First-principles data

We ran r²SCAN-D4//ωB97X-D3(BJ) on the gas-phase dissociative electron attachment e⁻ + SiCl2(NMe2) → SiCl(NMe2)⁻ + Cl (remark: not checked against measurements) and found that its Eth (thermochemical, 0 K) is 2.58 eV.
When the gas-phase dissociative electron attachment e⁻ + Cu(dmap) → Cu + dmap⁻ (dmap: 1-dimethylamino-2-propoxo) is calculated with r²SCAN-D4//ωB97X-D3(BJ) (remark: not checked against measurements), the Eth (thermochemical, 0 K) is 1.33 eV.